Computed values

- Hf₂Sn₃Se₁₀ in P3̄m1, same cell size and shape as Hf₂Sn₃S₁₀: r2SCAN+D3(BJ) mean NN distance 2.641 Å, mean distance between the selenium site and the 3 closest atoms 2.641 Å
- Zn₄SbP₃Br₄ in Cm, same cell size and shape as Zn₄SbP₃I₄: r2SCAN+D3(BJ) mean NN distance 2.392 Å, mean distance between the bromine site and the 2 closest atoms 2.463 Å
- PtTa₂S₂Se₄ in P3m1, same cell size and shape as HfTa₂S₂Se₄: r2SCAN+D3(BJ) mean NN distance 2.538 Å, mean distance between the platinum site and the 6 closest atoms 2.434 Å
- MoGa in I4₁/amd, same cell size and shape as CrGa: PBEsol mean NN distance 2.434 Å, mean distance between the molybdenum site and the 9 closest atoms 2.696 Å
- InAl₃As₂Bi₂ in P3m1, same cell size and shape as InAl₃As₂Sb₂: r2SCAN mean NN distance 2.569 Å, mean distance between the bismuth site and the 4 closest atoms 2.704 Å
- RbKNaAgF₆ in F4̄3m, same cell size and shape as RbKNaCuF₆: r2SCAN mean NN distance 2.221 Å, mean distance between the silver site and the 6 closest atoms 2.039 Å
- Hf₃RuC₂N₂ in R3̄m, same cell size and shape as Hf₃TaC₂N₂: r2SCAN mean NN distance 2.230 Å, mean distance between the ruthenium site and the 6 closest atoms 2.196 Å
- Fe2Mn3Pt2Ni in Pmm2, +3% biaxial strain in the (001) plane, other dimensions held: PBEsol mean NN distance 2.510 Å, shortest Pt–neighbor distance in the first coordination shell 2.635 Å, maximum first-shell Pt–neighbour separation r_max 3.014 Å
- Ti₆CrSb₂ in Amm2, uniaxially strained by +2% along [001], zero transverse strain: PBEsol mean NN distance 2.641 Å, shortest Sb–neighbor distance in the first coordination shell 2.839 Å, maximum first-shell Sb–neighbour separation r_max 2.858 Å
- PtCo₃Al in Imm2, same cell size and shape as PtCu₃Al: PBEsol mean NN distance 2.465 Å, mean distance between the cobalt site and the 12 closest atoms 2.588 Å
- BaTeWO₆ in P3: r2SCAN (remark: doubtful: two programs disagree under PBEsol) mean NN distance 1.940 Å
- Pd₅Sn in C2/m, same cell size and shape as Au₅Sn: r2SCAN mean NN distance 2.930 Å, mean distance between the palladium site and the 12 closest atoms 2.967 Å
- LiAlHf₂O₆ in Pmm2, same cell size and shape as LiAlTi₂O₆: r2SCAN mean NN distance 1.869 Å, mean distance between the hafnium site and the 4 closest atoms 1.938 Å
- LaIrFeB₂ in I4̄m2, same cell size and shape as ScIrFeB₂: r2SCAN mean NN distance 2.199 Å, mean distance between the lanthanum site and the 16 closest atoms 2.845 Å
- Fe₃Pd₃Pt₂Ni₂ in Pm, same cell size and shape as Fe₃Co₃Pt₂Ni₂: PBEsol mean NN distance 2.409 Å, avg. 1NN shell distance (Pd site) 2.618 Å
- TaPt₂S₂Se₄ in P3m1, uniaxially strained by +2% along [112̄0], zero transverse strain: r2SCAN+D3(BJ) mean NN distance 2.487 Å, shortest Pt–neighbor distance in the first coordination shell 2.409 Å, maximum first-shell Pt–neighbour separation r_max 2.499 Å
- Ti₄Ni₄GeSi₃ in Pm, uniaxially strained by +1% along [100], zero transverse strain: PBEsol mean NN distance 2.392 Å, shortest Ti–neighbor distance in the first coordination shell 2.571 Å, maximum first-shell Ti–neighbour separation r_max 3.269 Å
- TaV7 in I4/mmm, +1.5% shear strain between [001] and [100]: r2SCAN mean NN distance 2.584 Å, shortest V–neighbor distance in the first coordination shell 2.558 Å, maximum first-shell V–neighbour separation r_max 3.166 Å
- Cs3MoO3H3 in R3, on the lattice of Cs3MoO3F3: HSE06 mean NN distance 2.186 Å, avg. 1NN shell distance (H site) 1.858 Å
- Sb₄AlP₅ in I4̄m2, same cell size and shape as In₄AlP₅: r2SCAN mean NN distance 2.487 Å, mean distance between the antimony site and the 4 closest atoms 2.583 Å
- hexaindium heptasulfide (In₆S₇) in P2₁/m, uniaxially strained by +1.6% along [010], zero transverse strain: r2SCAN mean NN distance 2.607 Å, shortest In–neighbor distance in the first coordination shell 2.525 Å, maximum first-shell In–neighbour separation r_max 3.120 Å
- Pd₂NiGe₄ in R3̄m, same cell size and shape as Pd₂NiSn₄: r2SCAN mean NN distance 2.621 Å, avg. 1NN shell distance (Ge site) 2.800 Å
- Au₂Ag₂Sn₃ in Amm2, same cell size and shape as Ni₂Ag₂Sn₃: PBEsol mean NN distance 2.695 Å, mean distance between the gold site and the 10 closest atoms 2.807 Å
- ordered Ge₀.₇₅Si₀.₂₅ in C2/m, uniaxially strained by +1.5% along [100], zero transverse strain: r2SCAN mean NN distance 2.422 Å, shortest Si–neighbor distance in the first coordination shell 2.383 Å, maximum first-shell Si–neighbour separation r_max 2.429 Å